We ran r2SCAN+rVV10 on MgAg2Cd in Fm-3m and found that its mean density of states in a window of roughly ±0.4 eV centred on E$_{F}$ is 0.265 states/eV per atom.
When the neutral tellurium vacancy (site 3 of 3) in monoclinic HfSSnTe$_{3}$ in Pm (24-atom supercell) is calculated with r2SCAN+D3(BJ), the mean density of states in a window of roughly ±0.4 eV centred on E$_{F}$ is 0.232 states/eV per atom.